A Zn atom (bonded to 4 O; 2.62 Å from the defect) at interstitial H (charge +1; as a hydroxyl; nearest metals Ga at 2.4 Å, Zn at 2.5 Å, Zn at 2.6 Å, In at 2.9 Å and Zn at 2.9 Å) in a-InGaZnO4 cooled at a rate of 270 × 10¹² K/s was studied in LAK on r²SCAN geometries (remark: such values missed their lab check; a learned potential made the glass; includes a lasting rearrangement of the glass), where its C_Q (e²qQ/h) of ⁶⁷Zn equals 39.1 MHz.
A surface Ta atom (bonded to 5 N and H, and to C of the adsorbate; 0.7 Å below the adsorbate-free surface's top heavy atom; one of 2 alike) beside intact adsorbed AlMe3 on bare cubic TaN(100), distorted (coverage 0.65 per nm²) was studied in r²SCAN+rVV10 (remark: the thin slab distorts; the surface is metastable, as it has a lower form), where its min. Ta-N bond distance equals 2.17 Å, its maximum Ta–N bond length equals 2.35 Å, its r(Ta-H) equals 2.28 Å and its d(Ta–C_ads) equals 2.53 Å.
Within transition-state theory on ωB97M-V//r²SCAN+rVV10, AlCl3 adsorbed on a full inhibitor layer of (dimethylamino)trimethylsilane (bound by SiMe3(NMe2) + H* → SiC3H9* + C2H7N; 2.8 per nm²), less one molecule per cell, on a-SiO2 (4.1 OH/nm²) (10 Pa gas pressure, 1.45 nm² cell) (remark: not checked against measurements; one patch of a glass that a learned potential made; the slab has a lower form; with estimated vibrations) is found to have a log10 of the equilibrium fractional coverage of the molecular (non-dissociated) precursor state at 250 °C, ignoring its reactions of -0.1.
Within harmonic transition-state theory on r²SCAN+rVV10//rev-vdW-DF2, the reaction CHCHCHCCHCO* + O* → CCHCHCCHCO* + OH* on Ir(111) (remark: the same calculation in rev-vdW-DF2 missed its lab check on barriers) is found to have a common logarithm of the rate constant of the forward reaction in s⁻¹ per site, at 200 °C and unit coverages of -5.1, a common logarithm of the rate constant of the forward reaction in s⁻¹ per site, at 300 °C and unit coverages of -1.7, a common logarithm of the rate constant of the forward reaction in s⁻¹ per site, at 400 °C and unit coverages of 0.6 and a log10 kb (s⁻¹ per site, unit coverages) at 300 °C of 0.8.